{"formula": "SrRuRhSi2", "sg": "I-4m2, no. 119", "xc": "PET-MAD-S 1.6 (machine-learned potential)", "elastic constant C44 [GPa]": 66.82, "Poisson's ratio (Hill average)": 0.183, "longitudinal speed of sound in a polycrystal [km/s]": 5.039, "transverse speed of sound in a polycrystal [km/s]": 3.138, "elastic Debye temperature [K]": 391.5}
{"formula": "ordered Cd0.25Hg0.25Zn0.5Te", "sg": "Amm2, no. 38", "case": "neutral missing Cd atom (v_{Cd}), simulation box of 32 atoms", "xc": "r2SCAN meta-GGA", "remark": "doubtful: the moment doesn't fit the electron count, so bands are partly filled on this k-mesh", "net spin moment of the cell [μB]": 1.029, "largest spin moment on one atom [μB]": 0.109}
{"formula": "Cu2HgSnSe3S", "sg": "Cm, no. 8", "xc": "MACE-MPA-0 (machine-learned potential)", "volume [Å³ per atom]": 24.6}
{"formula": "Ti3Pt3Ge2Si", "sg": "Imm2, no. 44", "case": "neutral Ge-on-Ti antisite (Ge_{Ti}) (site 1 of 2), simulation box of 36 atoms", "xc": "TM", "calculated widest gap near the Fermi level [eV]": 0.392, "calculated gap between filled and empty levels [eV]": 0.392}
{"formula": "CoSn2", "sg": "I4/mcm, no. 140", "case": "substitutional Ti on the Sn site (Ti_{Sn}), 1 of 16 replaced", "xc": "optB88-vdW", "density of states within about 0.4 eV of the Fermi level [states/eV per atom]": 0.606}
{"formula": "Ni2Cu3Al5", "sg": "Cm, no. 8", "xc": "HSE06 hybrid DFT", "density of states within about 0.4 eV of the Fermi level [states/eV per atom]": 0.224}
{"formula": "VNi5", "sg": "Cmmm, no. 65", "xc": "HSE06 hybrid DFT", "remark": "doubtful: it includes the strain energy of another functional's geometry", "formation energy [eV per atom]": 0.01}
{"formula": "Hf3Ni4Si4", "sg": "Immm, no. 71", "case": "neutral missing Ni atom (v_{Ni}), simulation box of 33 atoms", "xc": "r2SCAN meta-GGA", "density of states within about 0.4 eV of the Fermi level [states/eV per atom]": 0.371}
{"formula": "Sr3Ir4Sn4", "sg": "I-42m, no. 121", "case": "neutral Sn-on-Sr antisite (Sn_{Sr}), simulation box of 33 atoms", "xc": "HSE06 hybrid DFT", "density of states within about 0.4 eV of the Fermi level [states/eV per atom]": 0.394}
{"formula": "Ta3Mo5 (100) surface", "sg": "I4/mmm, no. 139", "case": "11.2 Å slab", "xc": "mBEEF", "calculated band gap [eV]": 0.00}
{"formula": "SnS2", "case": "sheet", "xc": "HSEsol", "ionization potential [eV]": 7.44}
{"formula": "KNbO3", "sg": "P4mm", "case": "Sb substituting for Nb, 12.5% Sb", "xc": "PBE0-1/3", "remark": "doubtful: the cells may differ in a second way, such as a distortion that only some of them made, so their differences needn't come from the stated change", "calculated widest gap near the Fermi level [eV]": 5.247, "calculated gap between filled and empty levels [eV]": 5.247}